* CaGeIn$_4$Se$_8$ (space group R3m), at the lattice parameters of CaGeIn$_4$S$_8$: DFT-r2SCAN (remark: doubtful: a control may not isolate what it is meant to, or may not be quite as described) mean nearest-neighbour (NN) spacing 2.599 angstrom, Se-site bond length averaged over the 4 nearest neighbours 2.740 angstrom
* CaGeO3 perovskite (space group Pnma), +1% uniaxial strain along [001], other dimensions held: DFT-r2SCAN mean nearest-neighbour (NN) spacing 1.989 angstrom, smallest first-neighbour distance of oxygen 1.898 angstrom, longest O bond length in the first coordination shell 1.915 angstrom